First-principles data

| formula | symmetry | case | method | remark | result |
|---|---|---|---|---|---|
| Pb3Sn2Se2Te3 | No. 107 | under uniaxial strain of +1.5% in the [110] direction | PET-MAD-S 1.6 (machine-learned potential) | - | energy relative to the unstrained structure 2.114 meV/atom; uniaxial stress σ (positive in tension) 1.394 GPa |
| Sc2In2GaN5 | No. 8 | strained +4.5% in shear between [100] and [010] | DFT (r2SCAN) | - | energy relative to the unstrained structure 4.659 meV/atom; shear stress 2.403 GPa |
| LiAgCuTe2 | C2/m | - | DFT-PBEsol | - | calculated electronic band gap 0.00 eV |
| Sc5InN6 | No. 65 | strained +1.5% in shear between [100] and [001] | DFT (LDA) | doubtful: the gap is so narrow that the bands may be inverted | hole eff. mass (directional harmonic avg.) 0.356 m0 |